Experimentally, AlAs (F-43m) has a band gap of 2.2 eV (0 K). Within DD-r2SCANH with spin-orbit coupling, zinc-blende AlAs (F-43m) is found to have a calculated band gap of 2.3 eV.
Within r²SCAN, the (110) face of Mn$_2$Sc$_2$O$_7$ (No. 227) is found to have a surface energy of 1.5 J/m².